{"formula": "Th₂AsON", "sg": "No. 156", "xc": "DFT-r2SCAN", "D_calc [g/cm3]": 9.47, "decomposition energy (negative if stable) [meV per atom]": -25, "cohesion energy [eV/atom]": 7.02}
{"formula": "Sc₂CuAl₃", "sg": "No. 194", "xc": "DFT-r2SCAN", "D_calc [g/cm3]": 3.81, "decomposition energy (negative if stable) [meV per atom]": 6, "cohesion energy [eV/atom]": 4.30, "total density of states (TDOS) at EF [per eV per atom]": 0.66}
{"formula": "K₂Cu₂ThTe₄", "sg": "No. 12", "xc": "DFT-r2SCAN", "D_calc [g/cm3]": 5.59, "decomposition energy (negative if stable) [meV per atom]": 9, "cohesion energy [eV/atom]": 3.75}
{"formula": "VCoSi", "sg": "No. 62", "xc": "DFT-r2SCAN", "D_calc [g/cm3]": 6.41, "decomposition energy (negative if stable) [meV per atom]": -32, "cohesion energy [eV/atom]": 5.24}
{"formula": "HoZrPt6", "sg": "Fm-3m", "xc": "DFT-r2SCAN", "D_calc [g/cm3]": 17.88, "decomposition energy (negative if stable) [meV per atom]": 7, "total density of states (TDOS) at EF [per eV per atom]": 0.41}
{"formula": "Ti₄TaAl₃", "sg": "No. 123", "xc": "DFT-r2SCAN", "D_calc [g/cm3]": 5.73, "decomposition energy (negative if stable) [meV per atom]": 34, "cohesion energy [eV/atom]": 5.02, "total density of states (TDOS) at EF [per eV per atom]": 0.67}
{"formula": "Nb₂WSe₂S₄", "sg": "No. 8", "xc": "r2SCAN+D4", "D_calc [g/cm3]": 6.02, "decomposition energy (negative if stable) [meV per atom]": 36, "total density of states (TDOS) at EF [per eV per atom]": 0.60}
{"formula": "NbSi", "sg": "No. 63", "xc": "DFT-r2SCAN", "D_calc [g/cm3]": 6.55, "decomposition energy (negative if stable) [meV per atom]": 41, "cohesion energy [eV/atom]": 6.16, "total density of states (TDOS) at EF [per eV per atom]": 0.51}
{"formula": "CuGeAsS", "sg": "No. 31", "xc": "r2SCAN+rVV10", "D_calc [g/cm3]": 5.09, "decomposition energy (negative if stable) [meV per atom]": -15, "cohesion energy [eV/atom]": 3.84}
{"formula": "TcCo₂Al₄", "sg": "No. 166", "xc": "DFT-r2SCAN", "D_calc [g/cm3]": 5.65, "decomposition energy (negative if stable) [meV per atom]": 187, "cohesion energy [eV/atom]": 4.64, "total density of states (TDOS) at EF [per eV per atom]": 0.45}
{"formula": "ordered BiTe₀.₅S₂.₅", "sg": "No. 55", "xc": "r2SCAN+rVV10", "D_calc [g/cm3]": 6.19, "decomposition energy (negative if stable) [meV per atom]": 91, "cohesion energy [eV/atom]": 3.04}
{"formula": "WOs3", "sg": "P63/mmc", "xc": "r2SCAN+rVV10", "D_calc [g/cm3]": 21.84, "decomposition energy (negative if stable) [meV per atom]": -4, "cohesion energy [eV/atom]": 8.59, "total density of states (TDOS) at EF [per eV per atom]": 0.79}
{"formula": "Ho₂MgGe₂", "sg": "No. 127", "xc": "DFT-r2SCAN", "D_calc [g/cm3]": 7.59, "decomposition energy (negative if stable) [meV per atom]": -27, "total density of states (TDOS) at EF [per eV per atom]": 0.25}
{"formula": "perovskite ScVO₃", "xc": "DFT-r2SCAN", "D_calc [g/cm3]": 4.66, "decomposition energy (negative if stable) [meV per atom]": 40, "cohesion energy [eV/atom]": 6.65}
{"formula": "Sc₄ZnGa₃", "sg": "No. 166", "xc": "DFT-r2SCAN", "D_calc [g/cm3]": 5.08, "decomposition energy (negative if stable) [meV per atom]": 31, "cohesion energy [eV/atom]": 3.86, "total density of states (TDOS) at EF [per eV per atom]": 0.45}
{"formula": "Fe₉Ir₃B₄", "sg": "No. 6", "xc": "DFT-r2SCAN", "D_calc [g/cm3]": 11.00, "decomposition energy (negative if stable) [meV per atom]": 42, "cohesion energy [eV/atom]": 5.70, "total density of states (TDOS) at EF [per eV per atom]": 0.50}
{"formula": "CdGeSbAs", "sg": "No. 9", "xc": "r2SCAN+rVV10", "D_calc [g/cm3]": 5.69, "decomposition energy (negative if stable) [meV per atom]": 39, "cohesion energy [eV/atom]": 2.86}
{"formula": "AgSbTe", "sg": "No. 12", "xc": "DFT-HSE06", "D_calc [g/cm3]": 6.62, "decomposition energy (negative if stable) [meV per atom]": 42}
{"formula": "LuWO₄", "sg": "No. 13", "xc": "DFT-r2SCAN", "D_calc [g/cm3]": 9.96, "decomposition energy (negative if stable) [meV per atom]": 72, "cohesion energy [eV/atom]": 6.86}
{"formula": "L12 TaRh₃", "xc": "DFT-PBEsol", "D_calc [g/cm3]": 14.29, "decomposition energy (negative if stable) [meV per atom]": -108, "total density of states (TDOS) at EF [per eV per atom]": 0.49}
{"formula": "Ca₃Al₂TiSi₃O₁₃F₂", "sg": "No. 9", "xc": "DFT-r2SCAN", "D_calc [g/cm3]": 3.46, "decomposition energy (negative if stable) [meV per atom]": 0, "cohesion energy [eV/atom]": 6.35}
{"formula": "Cr₅Ge₃C", "sg": "No. 193", "xc": "r2SCAN+rVV10", "D_calc [g/cm3]": 7.09, "decomposition energy (negative if stable) [meV per atom]": 55, "cohesion energy [eV/atom]": 4.28, "total density of states (TDOS) at EF [per eV per atom]": 0.57}
{"formula": "In₅Bi₂Sb", "sg": "No. 140", "case": "ISPIN = 1", "xc": "r2SCAN+rVV10", "D_calc [g/cm3]": 8.33, "cohesion energy [eV/atom]": 2.60, "total density of states (TDOS) at EF [per eV per atom]": 0.502}
{"formula": "NbO(AsO4)", "sg": "P4/n", "xc": "r2SCAN+rVV10", "D_calc [g/cm3]": 4.79, "decomposition energy (negative if stable) [meV per atom]": -50, "cohesion energy [eV/atom]": 5.56}
{"formula": "YV3O9", "sg": "C2221", "xc": "DFT-r2SCAN", "D_calc [g/cm3]": 3.38, "decomposition energy (negative if stable) [meV per atom]": 63, "cohesion energy [eV/atom]": 6.15}
{"formula": "YRh₂Ge₂", "sg": "No. 139", "xc": "DFT-PBEsol", "D_calc [g/cm3]": 8.56, "decomposition energy (negative if stable) [meV per atom]": -25, "total density of states (TDOS) at EF [per eV per atom]": 0.50}
{"formula": "Ti₅Si₃C", "sg": "No. 193", "xc": "DFT-r2SCAN", "D_calc [g/cm3]": 4.50, "decomposition energy (negative if stable) [meV per atom]": -9, "cohesion energy [eV/atom]": 5.87, "total density of states (TDOS) at EF [per eV per atom]": 0.56}
{"formula": "Sb₈Se₃", "sg": "No. 166", "xc": "r2SCAN+D4", "D_calc [g/cm3]": 6.21, "decomposition energy (negative if stable) [meV per atom]": 22, "total density of states (TDOS) at EF [per eV per atom]": 0.06}
{"formula": "MgAg₂Au", "sg": "No. 139", "xc": "DFT-r2SCAN", "D_calc [g/cm3]": 10.45, "decomposition energy (negative if stable) [meV per atom]": 40, "cohesion energy [eV/atom]": 2.98, "total density of states (TDOS) at EF [per eV per atom]": 0.27}
{"formula": "Pt2HfSi", "sg": "Pnma", "xc": "DFT-r2SCAN", "D_calc [g/cm3]": 15.49, "decomposition energy (negative if stable) [meV per atom]": 26, "cohesion energy [eV/atom]": 6.68, "total density of states (TDOS) at EF [per eV per atom]": 0.28}
{"formula": "RhBiSb", "sg": "No. 14", "xc": "r2SCAN+rVV10", "D_calc [g/cm3]": 10.32, "decomposition energy (negative if stable) [meV per atom]": -11, "cohesion energy [eV/atom]": 4.07, "total density of states (TDOS) at EF [per eV per atom]": 0.09}
{"formula": "Ba₆Sb₃O₂", "sg": "No. 12", "xc": "DFT-r2SCAN", "D_calc [g/cm3]": 4.95, "decomposition energy (negative if stable) [meV per atom]": 176, "cohesion energy [eV/atom]": 4.00}